DFT results

DFT-PBEsol predicts that intermetallic LaSrZn2Sn2 [P-3m1] has a formation energy of -0.61 eV per atom.